Computed values

Q: What does r2SCAN give for V on Zn's site in ZnInGaO4 (R3m) (ordered model, charge +3)?
A: The V self-force constant along the softest principal axis is 34.2 eV/Å², the intermediate principal value of the onsite force-constant tensor Φii of the vanadium atom is 48.1 eV/Å² and the on-site IFC of V (stiffest axis) is 48.1 eV/Å².